We ran r²SCAN+rVV10//rev-vdW-DF2 on the C* adlayer on a tetragonal MoSi2(110) slab (Mo/Si termination) (slab area 1.25 × 10⁻¹⁴ cm² per cell) (remark: not checked against measurements; the surface itself rearranges; lies above a mixture of thinner and denser layers in rev-vdW-DF2; may be far too high, as forms that rebuild the surface were set aside) and found that its mean formation energy per adsorbate (8.0 per nm², against CH4(g) and H2(g)) is 2.69 eV.

When a substitutional hydrogen impurity at the oxygen site in ZnInGaO4 (indium gallium zinc oxide) (No. 160) (lattice site of multiplicity 3 and Wyckoff letter a, bonded to 1 Ga and 3 Zn, bond lengths averaging 1.98 Å) is calculated with HSE06 (remark: a further charge may be stable; this method missed its lab check), the highest stable charge is 1 e and the lowest stable charge is 0.00 e.

When an SnS-type monolayer of SnSe (at +1% biaxial strain, relaxed from a polar start) is calculated with r2SCAN (remark: not checked against measurements), the lattice constant along the armchair axis is 4.655 Å, the lattice constant along the zigzag axis is 4.200 Å, the thickness between its outer atomic planes is 2.90 Å, the polar displacement of the metals along the armchair axis is 0.478 Å, the in-plane 2D polarization is 353 pC/m and the effective charge of a metal atom over its polar displacement is 4.5 e.

When a perovskite CaTiO3 supercell of 8 formula units with 2 Ca replaced by La and another 1 Ca removed (lowest arrangement found, stress-free, space group Pmm2, pseudocubic axes a ≤ b ≤ c) is calculated with LDA (remark: the same calculation in r2SCAN+rVV10 missed its lab check; the perovskite cell's tilts and polarity may come from its cation order; the cell is polar, so this may be a frozen ferroelectric's response), the soft-mode frequency along a is 57 cm-1, the soft-mode frequency along b is 120 cm-1, the soft-mode frequency along c is 86 cm-1, the soft-mode share of the ionic permittivity along a is 0.37, the soft-mode share of the ionic permittivity along b is 0.19 and the soft-mode share of the ionic permittivity along c is 0.33.

When the first TS in the W-O bond-breaking reaction of H2PO4⁻(aq) with the WO3 model cluster WO2(OH)-OWO2OH (3 further explicit waters, etchant at 1 mol/L, a path on which the metal first binds the new group; at this point: W-O forms and H transfer) is calculated with ωB97M-V/SMD//B3LYP-D4, the W-O Wiberg bond order (bond to the leaving group) is 0.84, the intrinsic atomic orbital charge on the central W is 2.13 e, the intrinsic atomic orbital charge on the leaving O is -0.83 e and the W-O Wiberg bond order (forming bond) is 0.05.

We ran PBEsol on HSE06 geometries on a pair made of a carbon substitutional and a monovacancy in diamond cubic silicon (charge +1, spin 1/2, about C3v symmetry, nucleus: Si with 4 Si at 2.35 to 2.36 Å, 4.06 Å from the atom with the most spin, mean of 3 alike) (remark: sensitive to the k-mesh; the isotropic part lacks core polarization) and found that its isotropic ²⁹Si hyperfine coupling a is 2.37 MHz and its axial ²⁹Si hyperfine coupling b (A∥ = a + 2b) is -0.87 MHz.

We ran optB88-vdW//rev-vdW-DF2 on breakdown of CH2NH already adsorbed on N/Ti-terminated TiN(100) into CH2* and NH* (remark: the same calculation in rev-vdW-DF2 missed its lab check; the barrier may be too low, as DFT didn't follow the whole path) and found that its activation barrier from the adsorbed reactant is 1.69 eV and its energy of the transition state relative to the gas-phase reactant is 0.59 eV.

We ran ωB97X-D3(BJ) on the entrance-channel complex of the gas-phase TiBr4 + HCOOH → Ti(HCOO)Br3 + HBr protolysis (calculated as a singlet) and found that its entropy at 298 K and 1 bar relative to the separated reactants is -146.3 J/(mol K) and its total Hirshfeld charge on the first reactant's atoms is -0.17 e.

When Mg on In's site in bixbyite In2O3 (Ia-3) (charge +1, spin 1, on the In site with 6 O at a mean 2.19 Å, about C1 symmetry, nucleus: O with 1 Mg at 2.06 Å and 2 In at 2.26 to 2.28 Å, 3.08 Å from the atom with the most spin) is calculated with DD-PBE0 on HSE06 geometries (remark: a lower, rearranged state exists), the isotropic ¹⁷O hyperfine coupling a is -24.0 MHz, the axial ¹⁷O hyperfine coupling b (A∥ = a + 2b) is -51.7 MHz, the quadrupole coupling eQVzz/h of ¹⁷O is -11.6 MHz and the net spin on the atom (in its Voronoi cell) is 0.690 electrons.

We ran detailed balance with unit sticking on rev-vdW-DF2 on Al(CH3CH(CH2)CH3)Cl2 adspecies on the Al-terminated (110) surface of Al3Ta (remark: this method missed its lab check on binding energies) and found that its log10 of the desorption rate constant in s⁻¹ (200 °C) is -4.2, its log10 of the desorption rate constant in s⁻¹ (300 °C) is -0.3 and its log10 of the desorption rate constant in s⁻¹ (400 °C) is 2.4.

When Al in place of one Rh atom 0.2 Å below the Al/Rh-terminated RhAl(110) surface is calculated with BEEF-vdW on rescaled rev-vdW-DF2 geometries (remark: the same calculation in rev-vdW-DF2 missed its lab check on pure metals; reference state: run without spin, though it may be magnetic), the segregation energy (from the like site 4.3 Å deep, negative if this site is favored) is -1.47 eV.

We ran RPBE on rescaled rev-vdW-DF2 geometries on Al(111) with one Al atom 2.4 Å below the surface replaced by Pt (remark: the same calculation in rev-vdW-DF2 missed its lab check on pure metals; reference state: run without spin, though it may be magnetic) and found that its segregation energy (from the like site 4.7 Å deep, negative if this site is favored) is 0.05 eV.

We ran r²SCAN + T-matrix and Boltzmann transport on a substitutional lanthanum impurity at the boron site in zincblende boron phosphide (charge q = 0, with off-site relaxation of La, n_def = 1×10²⁰ cm⁻³) (remark: this method missed its lab check; rough, as an atom is too loosely held to be harmonic) and found that its lattice thermal conductivity at 300 K (with only the defect's mass change) is 131 W/(m K) and its lattice thermal conductivity at 300 K (with only the defect's force-constant change) is 122 W/(m K).

We ran HSE06 on a substitutional fluorine impurity at the oxygen site in wurtzite beryllia (μi = μi(pure element) for every species) (remark: not checked against measurements) and found that its formation energy with Fermi level in mid gap is 1.51 eV, its most stable charge with Fermi level in mid gap is 1 e, its formation energy with Fermi level at valence band top (charge +1) is -3.27 eV and its formation energy with Fermi level at valence band top (charge -1) is 12.29 eV.

When the nitrogen interstitial in wurtzite zinc(II) oxide (spin magnetic moments of 0 and 1 μB in charge states +3 and +2, respectively) is calculated with HSE06 + one-dimensional multiphonon theory (remark: the same atoms are lower as another defect; one charge is never the lowest (negative U); the carrier changes its orbital on the way; the repulsion is overstated; such values missed their lab check badly, and real capture can be far faster), the direct multiphonon capture cross-section at 300 K (hole capture at charge +2) is 2.1e-21 cm², the direct multiphonon capture cross-section at 150 K (hole capture at charge +2) is 6e-24 cm², the direct multiphonon capture cross-section at 450 K (hole capture at charge +2) is 2.9e-20 cm², the direct multiphonon capture coefficient at 300 K (hole capture at charge +2) is 1.9e-14 cm³/s and the activation energy of the capture cross-section near 300 K (hole capture at charge +2) is 0.19 eV.

We ran LDA on wurtzite Zn0.67Mg0.33O doped with 8.33% Sr on the cation sites (fully relaxed, single Zn28Mg16Sr4O48 SQS) (remark: the same calculation in r2SCAN+rVV10 missed its lab check) and found that its optical permittivity perpendicular to c is 3.97 and its optical permittivity along c is 4.03.

We ran ωB97M-V//PBE0-D3(BJ) on the gas-phase reaction MoCl5(OtBu) → MoCl5 + OtBu (remark: not checked against measurements; unsure, as CCSD(T) disagrees) and found that its bond dissociation enthalpy at 298 K is 172.6 kJ/mol, its Gibbs energy of reaction at 298 K and 1 bar is 117 kJ/mol, its Gibbs energy of reaction at 500 K and 1 bar is 78 kJ/mol and its Gibbs energy of reaction at 700 K and 1 bar is 38 kJ/mol.

We ran r²SCAN+rVV10 on the reaction O-H* + Ru(EtCp)2 → O-Ru(EtCp)* + EtCpH (Ru(EtCp)2 = bis(ethylcyclopentadienyl)ruthenium) at a full inhibitor layer of acetylacetone (enol) (bound by Hacac + OH* → C5H7O2* + H2O; 2.8 per nm²) on wurtzite CoO(0001) with 5.7 bridging OH per nm² (a model of cobalt's native oxide) (1.40 nm² cell) (remark: not checked against measurements; other bonds change too) and found that its reaction energy (from the separated reactants to the adsorbed products) is 3.01 eV and its reaction energy (from the separated reactants to the separated products) is 2.81 eV.

We ran harmonic transition-state theory on r²SCAN+rVV10//rev-vdW-DF2 on the reaction TiCl* → Ti* + Cl* on Si-terminated TiSi(210) (axes b < c < a) (remark: the same calculation in rev-vdW-DF2 missed its lab check on barriers; the saddle has no imaginary mode on a rigid slab) and found that its log10 of the forward rate constant in s⁻¹ (200 °C) is 1.0, its log10 of the forward rate constant in s⁻¹ (300 °C) is 3.2 and its log10 of the forward rate constant in s⁻¹ (400 °C) is 4.8.

We ran HSE06 on PbTaS2 (No. 194) (at the r2SCAN equilibrium geometry) and found that its mean Fermi velocity is 10.1 ×10⁵ m/s.

We ran r2SCAN on calcium- and hafnium-codoped wurtzite Al0.75Sc0.25N, with 2.08% and 2.08% of cation sites occupied, respectively (fully relaxed, single Al34Sc12HfCaN48 SQS) (remark: not checked against measurements) and found that its lattice constant a is 3.246 Å and its lattice constant c is 5.034 Å.

We ran r²SCAN + T-matrix on the nitrogen interstitial in cubic diamond (carbon) (charge state -1) (remark: not checked against measurements) and found that its resonant phonon-scattering frequency is 10 THz.

When a free-standing (001) film of 6 cation layers cut from polar orthorhombic (Pca21) HfO2 (polar axis c, bare, faces named by its polarization as cut) is calculated with r²SCAN+rVV10 (remark: not checked against measurements; the film left that phase as it relaxed, and what it became depends on the search), the mean bond length of O bound to 2 cations (at the polarization's negative face) is 2.03 Å, the mean Bader charge of O bound to 2 cations (at the polarization's negative face) is -1.28 e, the mean bond length of O bound to 3 cations (at the polarization's negative face) is 2.04 Å, the mean Bader charge of O bound to 3 cations (at the polarization's negative face) is -1.27 e, the mean bond length of O bound to 4 cations (at the polarization's negative face) is 2.23 Å and the mean Bader charge of O bound to 4 cations (at the polarization's negative face) is -1.36 e.

When AP-stacked bilayer SnS2 along the sliding path from AbC AcB to AbC BaC (εxx = εyy = -2%, atomic planes listed from the bottom, A/B/C for anions and a/b/c for cations) is calculated with optB86b-vdW (remark: the same calculation in r2SCAN+rVV10 missed its lab check; sensitive to the choice of valence shells), the width of a shear domain wall (Frenkel-Kontorova model) is 3.82 nm.

We ran rev-vdW-DF2 on the reaction ZnF* + H* → Zn* + HF* on Mo(110) (remark: this method puts whole depositions too far uphill) and found that its reaction energy (each species adsorbed separately) is 1.36 eV.

We ran HSE06 (relaxed in HSE06) on self-localized holes in the peroxide configuration (q = +2) in an amorphous In-Zn-O network with 1 In to every 3 Zn (on atoms within a few Å of an O site at the top of the valence band, originally bonded to Zn at 1.91 Å, Zn at 2.06 Å, Zn at 2.08 Å, In at 2.15 Å, Fermi level at the conduction band minimum, against the perfect film) (remark: a learned potential made the glass; not checked against measurements, and a related check on crystals missed; one site in one model) and found that its formation energy (charge +2) is 2.90 eV.

We ran LAK + Boltzmann transport with a constant mean free path on Y3Ni7B2 (P63/mmc) (r2SCAN structure) (remark: the same calculation in r2SCAN missed its lab check) and found that its apparent carrier density from the size of the mean Hall coefficient at 295 K is 1.38 ×10²² cm⁻³ and its Hall mobility at 295 K per nm of mean free path is 2.37 cm²/(V s).

When the reaction cyclo[CH2CH2CH2CH2CH2CH2]* → cyclo[CH2CH2CH2CH2CH2CH]* + H* on Ru(10-15) is calculated with rev-vdW-DF2, the C-H distance in the transition state (breaking bond) is 1.57 Å, the magnitude of the transition state's imaginary frequency (rigid slab) is 855 cm-1, the net Bader charge on the adsorbate in the transition state is -0.11 e and the zero-point correction to the forward barrier is -0.21 eV.

When a system of two uncharged Au atoms in free space (spin treatment: unrestricted, state: lowest found) is calculated with scalar-relativistic Hartree-Fock (remark: unlike r2SCAN's), the net number of unpaired spins (1.3 Å apart) is 4.

When gaseous RuHF2⁺ (triplet, cation of: difluorohydridoruthenium) is calculated with ωB97M-V//ωB97X-D3(BJ), the electronic energy of the quintet relative to the triplet is 0.23 eV.

When the reaction Si2Cl6 → Si2Cl5* + Cl* at a full inhibitor layer of butanethiol (bound by BuSH → C4H9S* + ½ H2; 6.1 per nm²) on bare Cu(111) (1.48 nm² cell, gas at 10 Pa) is calculated with transition-state theory on r²SCAN+rVV10 (remark: not checked against measurements; a surface atom is drawn up, over an unknown barrier; from a constrained structure, not a true saddle; its electronic state is in doubt; with estimated vibrations), the log10 of the prefactor of the reaction from the adsorbed state in s⁻¹ (400 °C) is 13.0 and the log10 of the rate constant of the reaction from the adsorbed state in s⁻¹ (400 °C) is -26.6.

When the gas-phase abstraction Rh(C2H4)2(acac) + CH3 → Rh(CH3C(O)CHC(CH2)O)(C2H4)2 + CH4 (acac: acetylacetonate) is calculated with PW6B95-D3(BJ)//ωB97X-D3(BJ) (remark: the same calculation in ωB97M-V missed its lab check on transition metals' reaction enthalpies), the reaction enthalpy at 298 K is -51.6 kJ/mol.